Calculated properties

filled skutterudite LaOs<sub>4</sub>Sb<sub>12</sub> was studied in r2SCAN, where its L* (CIELAB colour) equals 76, its CIELAB red-green coordinate a* equals 1, its CIE 1976 b* coordinate equals -3 and its chroma C* equals 3.

Within r2SCAN, Sr<sub>8</sub>In<sub>2</sub>Al [Immm, No. 71] is found to have a L* (CIELAB colour) of 77, a CIELAB red-green coordinate a* of -1, a CIE 1976 b* coordinate of 5 and a chroma C* of 5.

ordered Ni<sub>2</sub>Ga<sub>0.5</sub>Al<sub>0.5</sub> [C2/m, No. 12] was studied in r2SCAN, where its L* (CIELAB colour) equals 78, its CIELAB red-green coordinate a* equals 2, its CIE 1976 b* coordinate equals 10 and its chroma C* equals 10.

Within r2SCAN, Ba<sub>2</sub>Au<sub>4</sub>In<sub>3</sub>Ge [P-4m2, No. 115] is found to have a L* (CIELAB colour) of 84, a CIELAB red-green coordinate a* of 0.00, a CIE 1976 b* coordinate of 6 and a chroma C* of 6.

TiV<sub>4</sub>Fe<sub>5</sub> [P4/mmm, No. 123] was studied in r2SCAN, where its L* (CIELAB colour) equals 74, its CIELAB red-green coordinate a* equals 2, its CIE 1976 b* coordinate equals -4 and its chroma C* equals 5.

Within r2SCAN, SrPd4Al8 [I4/mmm] is found to have a L* (CIELAB colour) of 78, a CIELAB red-green coordinate a* of -1, a CIE 1976 b* coordinate of 2 and a chroma C* of 2.

SrPd4As3 [P4/mmm] was studied in r2SCAN, where its L* (CIELAB colour) equals 76, its CIELAB red-green coordinate a* equals -2, its CIE 1976 b* coordinate equals 13 and its chroma C* equals 13.

Within r2SCAN, SrMgZn<sub>2</sub> [Pnma, No. 62] is found to have a L* (CIELAB colour) of 87, a CIELAB red-green coordinate a* of 0.00, a CIE 1976 b* coordinate of 8 and a chroma C* of 8.

Within r2SCAN, TiIr<sub>3</sub>B<sub>4</sub> [P6<sub>3</sub>/m, No. 176] is found to have a L* (CIELAB colour) of 76, a CIELAB red-green coordinate a* of 1, a CIE 1976 b* coordinate of 2 and a chroma C* of 2.

ordered W<sub>0.875</sub>Mo<sub>0.125</sub> [R-3m, No. 166] was studied in r2SCAN, where its L* (CIELAB colour) equals 80, its CIELAB red-green coordinate a* equals -2, its CIE 1976 b* coordinate equals 3 and its chroma C* equals 4.

Ca<sub>2</sub>Au<sub>6</sub>Sn [P-3m1, No. 164] was studied in r2SCAN, where its L* (CIELAB colour) equals 87, its CIELAB red-green coordinate a* equals -1, its CIE 1976 b* coordinate equals 5 and its chroma C* equals 5.

Sr<sub>2</sub>Cu<sub>4</sub>GaSi<sub>3</sub> [P-4m2, No. 115] was studied in r2SCAN, where its L* (CIELAB colour) equals 80, its CIELAB red-green coordinate a* equals -2, its CIE 1976 b* coordinate equals 20 and its chroma C* equals 20.

Sr<sub>4</sub>PdBi<sub>2</sub>Sb<sub>2</sub> [C2/m, No. 12] was studied in r2SCAN+rVV10, where its L* (CIELAB colour) equals 75, its CIELAB red-green coordinate a* equals 2, its CIE 1976 b* coordinate equals 0.00 and its chroma C* equals 2.

Within r2SCAN, HfMnCo<sub>2</sub> [Fm-3m, No. 225] is found to have a L* (CIELAB colour) of 76, a CIELAB red-green coordinate a* of 2, a CIE 1976 b* coordinate of -3 and a chroma C* of 4.

Within r2SCAN, RhPt<sub>5</sub>Sn<sub>2</sub> [Pbam, No. 55] is found to have a L* (CIELAB colour) of 84, a CIELAB red-green coordinate a* of -1, a CIE 1976 b* coordinate of 3 and a chroma C* of 3.

Within r2SCAN, MgRh<sub>2</sub> [P6<sub>3</sub>/mmc, No. 194] is found to have a L* (CIELAB colour) of 81, a CIELAB red-green coordinate a* of 3, a CIE 1976 b* coordinate of -2 and a chroma C* of 4.

Within r2SCAN, NaSrPt<sub>6</sub>B<sub>2</sub> [P6/mmm, No. 191] is found to have a L* (CIELAB colour) of 82, a CIELAB red-green coordinate a* of 2, a CIE 1976 b* coordinate of 2 and a chroma C* of 3.

LiCaPt<sub>2</sub>Si<sub>2</sub> [P-3m1, No. 164] was studied in r2SCAN, where its L* (CIELAB colour) equals 86, its CIELAB red-green coordinate a* equals -5, its CIE 1976 b* coordinate equals 9 and its chroma C* equals 11.

SrYPt<sub>2</sub>Zn<sub>2</sub> [P-3m1, No. 164] was studied in r2SCAN, where its L* (CIELAB colour) equals 81, its CIELAB red-green coordinate a* equals -2, its CIE 1976 b* coordinate equals 12 and its chroma C* equals 13.

Within r2SCAN, BaSr<sub>2</sub>LaIn<sub>4</sub> [R-3m, No. 166] is found to have a L* (CIELAB colour) of 84, a CIELAB red-green coordinate a* of -2, a CIE 1976 b* coordinate of 3 and a chroma C* of 4.

Within r2SCAN, PtAu<sub>2</sub>Ga<sub>6</sub> [Immm, No. 71] is found to have a L* (CIELAB colour) of 80, a CIELAB red-green coordinate a* of 11, a CIE 1976 b* coordinate of -1 and a chroma C* of 11.

LiFeAs [P4/nmm, No. 129] was studied in r2SCAN, where its L* (CIELAB colour) equals 73, its CIELAB red-green coordinate a* equals -1, its CIE 1976 b* coordinate equals 5 and its chroma C* equals 5.

MgTiPdAu [F-43m, No. 216] was studied in r2SCAN, where its L* (CIELAB colour) equals 73, its CIELAB red-green coordinate a* equals 9, its CIE 1976 b* coordinate equals -3 and its chroma C* equals 9.

Y2RuGe [Amm2] was studied in r2SCAN, where its L* (CIELAB colour) equals 80, its CIELAB red-green coordinate a* equals 1, its CIE 1976 b* coordinate equals 4 and its chroma C* equals 4.

Within r2SCAN, Au<sub>4</sub>GaSb [P-1, No. 2] is found to have a L* (CIELAB colour) of 90, a CIELAB red-green coordinate a* of 0.00, a CIE 1976 b* coordinate of 2 and a chroma C* of 2.

Y<sub>4</sub>AuAl<sub>12</sub> [Im-3m, No. 229] was studied in r2SCAN, where its L* (CIELAB colour) equals 83, its CIELAB red-green coordinate a* equals -1, its CIE 1976 b* coordinate equals 0.00 and its chroma C* equals 1.

Pd<sub>8</sub>AlTe<sub>2</sub> [C2/m, No. 12] was studied in r2SCAN, where its L* (CIELAB colour) equals 78, its CIELAB red-green coordinate a* equals 0.00, its CIE 1976 b* coordinate equals 5 and its chroma C* equals 5.

Y<sub>4</sub>RuCd [F-43m, No. 216] was studied in r2SCAN, where its L* (CIELAB colour) equals 80, its CIELAB red-green coordinate a* equals -4, its CIE 1976 b* coordinate equals -1 and its chroma C* equals 4.

ScHfAl6 [P4/mmm] was studied in r2SCAN, where its L* (CIELAB colour) equals 79, its CIELAB red-green coordinate a* equals -5, its CIE 1976 b* coordinate equals -2 and its chroma C* equals 5.

Pd<sub>6</sub>Au<sub>5</sub>Al [Immm, No. 71] was studied in r2SCAN, where its L* (CIELAB colour) equals 82, its CIELAB red-green coordinate a* equals 1, its CIE 1976 b* coordinate equals 5 and its chroma C* equals 5.

Within r2SCAN, CaPdAs [P-6m2, No. 187] is found to have a L* (CIELAB colour) of 66, a CIELAB red-green coordinate a* of 0.00, a CIE 1976 b* coordinate of -8 and a chroma C* of 8.

Within r2SCAN, Sc<sub>4</sub>NiRu<sub>2</sub>In [R-3m, No. 166] is found to have a L* (CIELAB colour) of 70, a CIELAB red-green coordinate a* of -1, a CIE 1976 b* coordinate of -1 and a chroma C* of 1.